Calculated properties

When Zn2Ta2VO8 (space group C2/c) is calculated with r²SCAN+U, the ∂Eg/∂p is -27.3 meV/GPa, the calculated bandgap volume deformation potential αV is 4.00 eV, the calculated volume deformation potential of the minimum direct band gap is 3.91 eV, the relative change in magnetic moment per unit volumetric strain, (dM/M)/(dV/V) is 0.22 and the B is 147 GPa.